First-principles data

With PBEsol, we obtain for tetragonal RuNb (uniaxially strained by -2.4% along [110]) a density of electronic states g(E) within roughly 0.2 eV on either side of the Fermi level of 1.146 states/eV per atom, an average Fermi velocity of 4.748 10⁵ m/s and a uniaxial stress σ (positive in tension) of -4.015 GPa.